First-principles data

wurtzite aluminium nitride, Be substitutional on Al adjacent to an Al vacancy, charge -1, spin 3/2, about Cs symmetry, nucleus: Al with 4 N at 1.87 to 1.91 Å, 1.87 Å from the atom with the most spin, mean of 2 alike / HSE06 hybrid DFT (remark: a state with opposed spins is lower; the ground state is unsure; the isotropic part lacks core polarization) / isotropic ²⁷Al HFCC: -10.3 MHz / ²⁷Al dipolar hyperfine coupling b (A∥ = a_iso + 2b): 0.31 MHz
parallel-stacked MoGe2N4 bilayer on the sliding path from AbBcBbA BcCaCcB to AbBcBbA CaAbAaC stacking, stacking order: bottom → top, anions: uppercase / r2SCAN+rVV10 (remark: not checked against measurements) / single-layer 2D elastic constant C11: 478.3 N/m / single-layer 2D elastic constant C12: 152.6 N/m
pristine Ru(0001), band of the antisymmetric deformation of CH3 bonded to Al and Ru (2 modes per cell) at the reacting site after the step AlMe3 → AlMe2* + Me*, lateral cell size 1.0 nm² / r2SCAN+rVV10 (remark: such values missed their lab check in r2SCAN+rVV10; the product may have lower forms) / intensity-weighted mean harmonic frequency: 1407 1/cm / harmonic wavenumber after deuteration (H → D): 1019 1/cm
underdense amorphous InGaZnO4 of density 4.75 g/cm³, O atom (of a hydroxyl; neighbours Ga at 1.81 Å (which has 4 O), Zn at 1.98 Å (4 O); H at 0.966 Å; 0.97 Å from the defect) at interstitial H (charge +1; as a hydroxyl; nearest metals Ga at 2.4 Å, Zn at 2.6 Å, Ga at 3.2 Å, In at 3.2 Å and Ga at 3.4 Å) / r2SCAN with half a core hole (remark: such values missed their lab check; a learned potential made the glass; includes a lasting rearrangement of the glass) / O K-edge absorption onset shift relative to the same atom without the defect: 2.61 eV / O K-edge XAS centroid shift vs. the same atom in the defect-free structure: 1.44 eV
gas-phase dissociation W(C2Me2)(CO)5 → W(CO)5 + MeC≡CMe, C2Me2: 2-butyne / B2GP-PLYP-D3(BJ)//ωB97X-D3(BJ) (remark: not checked against measurements) / BDE at 0 K: 1.44 eV
HfF4(-111), reaction Hf* + 4 F* + 3 H(Me2amd)(g) → Hf vacancy + HfF(Me2amd)3(g) + 3 HF(g) (Me2amd = N,N'-dimethylacetamidinate) at a top Hf atom (originally bonded to 6 F), lateral cell area of 1.78 nm² / ωB97M-V//r2SCAN+rVV10 (remark: r2SCAN+rVV10 missed its lab check on which materials etch) / overall reaction energy, normalized per atom removed: 4.04 eV
the 180° domain wall on (10-10) in wurtzite Al0.667Ca0.167Hf0.167N, the zigzag inversion boundary IDB*, one random arrangement of 216 sites / PBEsol on r2SCAN+rVV10 geometries (remark: not checked against measurements) / domain wall energy: 131 mJ/m² / average barrier to domain-wall displacement by one step with the wall constrained to stay planar: 345 mJ/m²
ZnO (zinc monoxide) (space group P63mc), wurtzite, [2-1-10] tension at a fixed hydrostatic pressure of 4 GPa, other stress components relaxed, stress and strain relative to the hydrostatic state / r2SCAN meta-GGA (remark: not checked against measurements) / theoretical tensile strength, taken at the first true-stress peak: 12.9 GPa / engineering strain corresponding to the ideal tensile strength: 15.8 %
silanol-terminated SiO2 (α-cristobalite, (101) face) with 4.9 single ≡Si–OH sites per nm², Y atom (in C10H10O3Y; bonded to 8 C, and to 2 O of the surface) of the adsorbed product of the step O-Y(C5H5)2* + O3 → O-Y(C5H5)(C5H5O3)* (earlier: YCp3 binds at O-H and loses Cp as CpH), at a coverage of 0.61/nm² / HSE06 ΔSCF on r2SCAN+rVV10 geometries (remark: not checked against measurements; the product may have lower forms; less sure for a transition metal in a compound) / core-level Y 3d5/2 binding-energy shift (relative to Y bonded to 15 C in gaseous YCp3): -0.09 eV
bare TiC(100), ordered monolayer of the carboxylic acid C9H18O2 (R-COOH → RCOO* + ½ H2, R = octyl), 4.29 molecules per nm², 2 per cell / r2SCAN+rVV10 on rev-vdW-DF2 geometries (remark: not checked against measurements) / monolayer formation energy per molecule from the uncoated substrate and the vapor (negative values favorable): -1.67 eV / WF of the uncoated surface: 4.55 eV
4H-carborundum, B substitutional on Si adjacent to a Sc substitutional on Si, 4H polytype, charge -1, Cs symmetry, local vibrational mode: the highest of 4, in a phonon gap / r2SCAN meta-GGA / kinetic energy distribution (KED) fraction for one carbon atom 1.69 Å from the defect's boron: 0.03
clean m-HfO2(-111), intact adsorbed ClF3, at a coverage of 0.76/nm² / r2SCAN on r2SCAN+rVV10 geometries (remark: at best metastable, as a reacted form is lower) / ΔE_vac (adsorbate-covered minus adsorbate-free surface): 0.56 eV
reaction Al(acac)(CH3)* → Al(CH3)* + acac* on Al/Cu-terminated θ-CuAl2(101), acac: acetylacetonate / harmonic transition-state theory on rev-vdW-DF2 (remark: this method missed its lab check on barriers; a much lower path may exist; DFT didn't follow the whole path) / 200 °C forward rate constant, log10(k/s⁻¹): -0.1 / 300 °C forward rate constant, log10(k/s⁻¹): 2.6 / 400 °C forward rate constant, log10(k/s⁻¹): 4.4 / base-10 logarithm of the per-site reverse rate constant in s⁻¹ at 300 °C and unit coverages: 6.8
amorphous Ga-Zn oxide (Ga:Zn = 1:5), Ga atom (neighbours O at 1.82, 1.82, 1.83 and 1.93 Å; nearest metal Zn at 3.04 Å; 2.48 Å from the defect) at interstitial H (charge +1; as a hydroxyl; nearest metals Ga at 2.5 Å, Zn at 2.6 Å, Zn at 2.9 Å, Zn at 2.9 Å and Zn at 3.0 Å) / r2SCAN meta-GGA (remark: not checked against measurements; a learned potential made the glass; without the cell's charged background, about 0.2 eV higher per unit of positive charge; with the core hole its sign may differ) / Ga 1s binding energy shift without final-state effects, relative to the Ga average in the defect-free film: 0.56 eV / initial-state Ga 1s core-level shift (CLS) from the same atom's binding energy in the pristine structure: 0.54 eV
α-AlF3(01-12) with one extra AlF3 formula unit, ligand transfer F* + GeCl4 → Cl* + GeFCl3, which hands Cl to the added Al atom (originally bonded to 5 F), lateral cell area of 1.92 nm² / ωB97M-V//r2SCAN+rVV10 (remark: not checked against measurements; the product has a lower form) / energy of reaction between the separated reactants and the separated products: 0.76 eV / desorption energy (E_des) of the gas-phase product: 0.54 eV
amorphous In-Ga-Zn oxide (In:Ga:Zn = 1:1:2), O atom (bonded to 3 In at 2.02 to 2.15 Å), defect-free, quenched sample 7 / r2SCAN with semicore states (remark: such values missed their lab check; a learned potential made the glass) / ¹⁷O NMR quadrupolar coupling parameter C_Q: 4.50 MHz
AlH2F on Al/Ru-terminated RuAl(110) / rev-vdW-DF2 (remark: this method missed its lab check on binding energies) / ΔG_ads (harmonic approximation, 200 °C, 10 Pa): -2.57 eV / ΔG_ads (harmonic approximation, 300 °C, 10 Pa): -2.33 eV / ΔG_ads (harmonic approximation, 400 °C, 10 Pa): -2.09 eV
clean nickel (111) surface, ordered monolayer of the thiol C8H18S (R-SH → RS* + ½ H2, R = octyl), 5.5 molecules/nm², 2 per cell / rev-vdW-DF2 (remark: not checked against measurements) / monolayer formation energy per molecule from the uncoated substrate and the vapor (negative values favorable): -2.28 eV / monolayer formation energy per unit area from the uncoated surface and the gas (negative if favourable): -12.5 eV/nm² / WF of the uncoated surface: 5.38 eV
gas-phase dissociative ionization e⁻ + Sc(tBu)Cl2 → Sc(tBu)Cl + Cl⁺ + 2 e⁻ / ωB97M-V//ωB97X-D3(BJ) (remark: not checked against measurements) / thermochemical threshold at 0 K: 18.35 eV
amorphous indium gallium oxide with an atomic In:Ga ratio of 2:1, In atom (bonded to 6 O; 3.79 Å from the defect) at interstitial H (charge -1; as a hydroxyl; nearest metals In at 2.5 Å, Ga at 2.7 Å, In at 2.8 Å, In at 2.8 Å and Ga at 2.9 Å) / r2SCAN meta-GGA (remark: not checked against measurements; a learned potential made the glass; it may ionize in a larger cell; metals trap two of the electrons, and in HSE06 such forms are almost never as stable as charge +1; includes a lasting rearrangement of the glass; without the cell's charged background, about 0.2 eV higher per unit of positive charge; with the core hole its sign may differ) / In 1s binding energy shift without final-state effects, relative to the In average in the defect-free film: 0.16 eV / initial-state In 1s core-level shift (CLS) from the same atom's binding energy in the pristine structure: -0.22 eV
reaction Mo(PhEt)2* → Mo(cyclo[C(CHCH3)CHCHCHCHCH])(PhEt)* + H* on Mo(321) precovered with 7.8 O per nm², 1.67 nm² cell, PhEt: ethylbenzene / rev-vdW-DF2 / d(C–H) at the transition state for the bond being cleaved: 1.61 Å / magnitude of the imaginary frequency at the transition state in the rigid-slab approximation: 850 1/cm / q_Bader(ads) at the TS: -0.70 e / change in forward activation energy on including zero-point energy: -0.13 eV
beta-trisilicon tetranitride (space group P63/m), B substitutional on Si adjacent to a Mg substitutional on Si, charge 0, spin 1/2, about C1 symmetry, nucleus: N with 1 N at 1.44 Å, 1 Si at 1.85 Å and 1 Mg at 2.06 Å, with the most spin / HSE06 hybrid DFT / isotropic hyperfine parameter A_iso of ¹⁴N: 35.7 MHz / dipolar hyperfine coupling T of ¹⁴N (A∥ = A_iso + 2T): 38.7 MHz / ¹⁴N quadrupole coupling constant e²qQ/h: -6.14 MHz / electric field gradient asymmetry parameter: 0.31 / Voronoi spin population of the atom: 0.737 electrons / spin-up minus spin-down s occupation in the atom's PAW sphere: 0.022 electrons
aqueous Hf(OH)2F-OHf(OH)3 + H2O2 reaction (Hf–O cleaved, etchant O–O bond preserved, HfO2 cluster model), microsolvated by 3 extra waters, 1 mol/L etchant, metal binds the entering ligand first / LC-ωPBE-D3(BJ)/SMD//B3LYP-D4 (remark: this method missed its lab check; includes the metal's uptake of water; the metal may hold too few waters; forms with a further bridge, which can be much lower, were left out) / G(reactant complex) − G(separated reactants) at 25 °C: -91.1 kJ/mol / Gibbs energy of activation Δ‡G for TS1 measured from the isolated reactants (formation of the Hf-O bond, 25 °C): -73.4 kJ/mol / free-energy difference at 25 °C (first intermediate, with the bond intact and a non-water entering group attached to the metal, minus separated reactants): -113.6 kJ/mol / Gibbs energy ΔG of transition state 2 (transfer of hydrogen) relative to the infinitely separated reactants at 25 °C: -112.3 kJ/mol / ΔG of the second intermediate vs. separated reactants (bond intact, new ligand other than H2O on the metal, 25 °C): -127.6 kJ/mol / free energy of the H-transfer transition state TS3 relative to the isolated reactants at 25 °C: -112.4 kJ/mol
O ingress at the Si-terminated (112) face of WSi2 (tetragonal), weakest-bound O_ads of 4 per cell (4.8 atoms nm⁻²), starting in the first 2.15 Å below the surface and ending 2.15–4.3 Å below it, both at minimum-energy sites, coadsorbates staying on the surface / BEEF-vdW + harmonic transition-state theory on rescaled rev-vdW-DF2 geometries and vibrations (remark: not checked against measurements; a lower route may have been missed) / common logarithm of the first-order rate constant (s⁻¹) at 200 °C: -15.0 / common logarithm of the first-order rate constant (s⁻¹) at 300 °C: -10.1 / common logarithm of the first-order rate constant (s⁻¹) at 400 °C: -6.7
zinc-blende GaAs (space group F-43m), B on Ga's site next to Mg on Ga's site, charge -1, atom: B with 4 As at 2.13 to 2.18 Å, part of the defect / PBEsol ΔSCF on r2SCAN geometries (remark: such values missed their lab check, which had only other elements; one k-point can split like atoms by about 0.3 eV) / ΔEB(B 1s) relative to B_Ga (q = 0): -0.28 eV
Si-N bond-breaking reaction in wet etching of silicon nitride (modeled as a Si(NH2)(OH)2-N(SiH3)2 cluster) by aqueous OH⁻ with N(CH3)4⁺, 3 more waters included explicitly, 1 mol dm⁻³ etchant with its components already associated, proceeds associatively / ωB97M-V/C-PCM//B3LYP-D4 (remark: this method missed its lab check) / ΔG‡ of TS4 measured from the separated reactants at 25 °C (Si–N scission and H transfer): 41.6 kJ/mol / product-complex free energy at 25 °C, referenced to the free reactants: -30.9 kJ/mol
clean m-ZrO2(-111), C atom (in C5HF6O2; bonded to 3 F and C; one of 2 alike) of reacted hexafluoroacetylacetone (enol) (split into C5HF6O2 (on Zr) and H (on O)), at a coverage of 0.75/nm² / HSE06 ΔSCF on r2SCAN+rVV10 geometries (remark: not checked against measurements; other products may be lower) / core-level C 1s binding-energy shift relative to C bonded to 3 F and C in gaseous Hhfac, a mean over 2 such atoms: -1.16 eV
Zn2SnO4 (dizinc stannate) (space group P4122), Co substitutional on Sn / r2SCAN with HSE06 band edges (remark: a further charge may be stable; this method missed its lab check) / highest stable charge state: 1 e / lowest thermodynamically stable charge state: -1 e
one Ne atom on free-standing monolayer 1H-MoS2 with one Mo vacancy, in its potential minimum located within the opening / r2SCAN+rVV10 / pore expansion (mean in-plane displacement of the nearest atoms away from the guest): 0.19 Å
a-Si2N2O, reaction Si-N + HCl → Si-Cl + H-N of one molecule with one Si-N bond, one typical bond, r = 1.72 Å, θ(Si–N–Si) = 118°/128° to it, nearest neighbors of attacked Si: 4 N, of leaving N: 3 Si / PBE0-D3(BJ) on r2SCAN+rVV10 geometries (remark: a learned potential made the glass; the molecule splits at another bond first; the attacked bond doesn't fully break) / computed product-state energy gap of the cell at the Gamma point: 5.09 eV
sphalerite-type ZnS(110) with a 2:1 mix of molecular and dissociated (SH + H) H2S, totaling one molecule per surface Zn, band of the wag of SH2 bonded to Zn (mixed with the rock of SH2 bonded to Zn; the higher in wavenumber of 2 such; one mode per cell) at the reacting site after the step S-H* + SiMe3(NMe2) → S-SiMe3* + HNMe2, lateral cell size 1.2 nm² / r2SCAN+rVV10 (remark: not checked against measurements; the product may have lower forms) / IIR per cell (E ⊥ surface): 0.3 km/mol
gaseous InH(OtBu), name: (tert-butoxo)hydridoindium / G0W0@ωB97X-D3(BJ)//ωB97X-D3(BJ) (remark: not checked against measurements) / EB of occupied level 13 (numbered from the HOMO, degenerate levels grouped): 18.0 eV / EB of occupied level 14 (numbered from the HOMO, degenerate levels grouped): 22.3 eV / EB of occupied level 15 (numbered from the HOMO, degenerate levels grouped): 23.9 eV / EB of occupied level 16 (numbered from the HOMO, degenerate levels grouped): 24.5 eV / EB of occupied level 17 (numbered from the HOMO, degenerate levels grouped): 24.9 eV / EB of occupied level 18 (numbered from the HOMO, degenerate levels grouped): 29.5 eV